La7PmBi7IO32 in P2, no. 3 by DFT-r2SCAN -> crystal density 7.54 g cm⁻³, decomposition energy ΔEd (compound minus competing phases) 49 meV atom⁻¹
AuScW2O8 in C2/c by DFT-r2SCAN -> enthalpy of formation -2.31 eV per atom
Cs2SiSb2 in Ibam by DFT-HSE06 -> calculated direct gap Eg^dir 1.60 eV, calculated Eg (with SOC) 1.21 eV
Cs9Pd5C5 in R-3, no. 148, (01-12) slab by DFT-r2SCAN (remark: perhaps lowered by a distortion) -> surface formation energy 0.33 J/m^2
OsGa2 in Fddd, no. 70 by DFT-HSE06 -> net spin moment 0.00 μ_B/atom
KHf2Ta3N6 in P-6m2 by DFT-r2SCAN -> bulk elastic modulus 223 GPa
Mg8Ga11Sn8As27 in I-4 by DFT-r2SCAN -> bulk elastic modulus 59 GPa
Ca4Ga2As2S3 in R-3m by DFT-HSE06 -> calculated band gap 1.44 eV